Computed values

| compound | case | functional | remark | harmonic wavenumber [cm-1] |
|---|---|---|---|---|
| a-SiO₂ with 4.1 surface OH sites per nm² | band of the bend of OH bonded to Si (mixed with the motion of the slab's own bonds; the higher in wavenumber of 2 such; one mode per cell) at the reacting site before the step O-H* + SiHCl3 → O-SiHCl2* + HCl, 1.5 nm² cell | r2SCAN+rVV10 | such values missed their lab check in r2SCAN+rVV10; one small patch, and a learned potential made the glass; less sure, as it couples to atoms that were held | 868 |